Calculated properties

When a neutral Rh vacancy (site 4 of 4) in Ru2Rh9Pt (space group P4/mmm) (48-atom cell) is calculated with r2SCAN, the average outward breathing displacement of the defect's nearest neighbours is -0.033 Å and the maximum host-atom displacement is 0.059 Å.
When a neutral As-on-P antisite (site 4 of 4) in In6AlP4As3 (space group Cm) (42-atom cell) is calculated with r2SCAN, the average outward breathing displacement of the defect's nearest neighbours is 0.061 Å and the maximum host-atom displacement is 0.062 Å.
When a neutral scandium vacancy defect (Vac_Sc) (site 1 of 2) in Sc3Mn2PdGe3 (space group Amm2) (36-atom host supercell) is calculated with PBEsol (remark: not the ground state), the average outward breathing displacement of the defect's nearest neighbours is -0.033 Å and the maximum host-atom displacement is 0.481 Å.
When a neutral tantalum-on-tungsten antisite (Ta_W) in HfTaW2Si2 (space group Fmm2) (36-atom host supercell) is calculated with r2SCAN, the average outward breathing displacement of the defect's nearest neighbours is 0.011 Å and the maximum host-atom displacement is 0.070 Å.
We ran r2SCAN on a neutral cadmium vacancy defect (Vac_Cd) in CuCd2GaTe4 (space group I-42m) (32-atom host supercell) and found that its average outward breathing displacement of the defect's nearest neighbours is -0.232 Å and its maximum host-atom displacement is 0.232 Å.
When a neutral fluorine vacancy defect (Vac_F) in BiSF (space group P6_3mc) (24-atom host supercell) is calculated with r2SCAN, the average outward breathing displacement of the defect's nearest neighbours is -0.053 Å and the maximum host-atom displacement is 0.077 Å.
We ran r2SCAN on a neutral tin vacancy defect (Vac_Sn) (4-fold site) in Ca2Pt4ZnSn3 (space group P-4m2) (30-atom host supercell) and found that its average outward breathing displacement of the defect's nearest neighbours is -0.808 Å and its maximum host-atom displacement is 0.815 Å.
We ran r2SCAN on a neutral lanthanum-on-barium antisite (La_Ba) in BaLa2O4 (space group Cmcm) (28-atom host supercell) and found that its average outward breathing displacement of the defect's nearest neighbours is -0.235 Å and its maximum host-atom displacement is 0.256 Å.
We ran r2SCAN on a neutral Al vacancy in ZnAl2Se4 (space group P-42m) (56-atom cell) and found that its average outward breathing displacement of the defect's nearest neighbours is -0.444 Å and its maximum host-atom displacement is 0.840 Å.
When a neutral tantalum-on-tin antisite (Ta_Sn) in TaSn2S4Se2 (space group C2/m) (27-atom host supercell) is calculated with r²SCAN+D3(BJ), the average outward breathing displacement of the defect's nearest neighbours is -0.114 Å and the maximum host-atom displacement is 0.278 Å.
We ran r2SCAN on a neutral magnesium vacancy defect (Vac_Mg) (site 1 of 3) in CaMg5Se6 (space group C2/m) (36-atom host supercell) and found that its average outward breathing displacement of the defect's nearest neighbours is 0.070 Å and its maximum host-atom displacement is 0.103 Å.
We ran r2SCAN on a neutral iron vacancy defect (Vac_Fe) in Fe3C (iron carbide) (space group P6_322) (24-atom host supercell) and found that its average outward breathing displacement of the defect's nearest neighbours is -0.036 Å and its maximum host-atom displacement is 0.129 Å.